DFT results

LaYCu2O4 [P-3m1] was studied in HSE06 hybrid DFT, where its calculated band gap equals 3.9 eV.